Computed values

Crystal & Space group & Functional & Formation enthalpy [eV/atom] \\
\hline
EuAu₄Si₂ & Cmmm & r²SCAN & -0.5 \\
BaYb3O4 & Pm-3m & r²SCAN & -2.9 \\
CsBi₂Br₇ & P4₂/m & HSEsol & -0.9 \\
Ca₃Ni₂Cu₂Si₄ & Immm & r²SCAN & -0.5 \\
KPb₂ReO₆ & P2₁/m & r²SCAN & -1.7 \\
GdYCu₄ & Imm2 & r²SCAN & -0.2 \\
GdCo₂P₂ & I4/mmm & r²SCAN & -1.0 \\
Fe₃Ge₄As₃ & R-3m & r²SCAN & 0.1 \\
RbK2Cu3P2 & R-3m & r²SCAN & -0.4 \\
CaY₂ZrO₆ & R3 & r²SCAN & -3.7 \\
Sr₂PtSi₃ & Fmmm & r²SCAN & -0.8 \\
Ag3S8 & R-3 & PBE & 0.1 \\